Within HSE06-D3(BJ)//r²SCAN+rVV10, H2 adsorbed on a full inhibitor layer of CF3COOH (bound by CF3COOH + OH* → C2O2F3* + H2O; 3.4 per nm²) on amorphous SiO2 surface bearing 4.1 OH groups per nm² (1.45 nm² cell) (remark: r2SCAN+rVV10 missed its lab check on layers' densities and losses; one patch of a glass that a learned potential made; the slab has a lower form) is found to have a molecular adsorption energy, E(surface + molecule) − E(surface) − E(molecule) of -0.11 eV.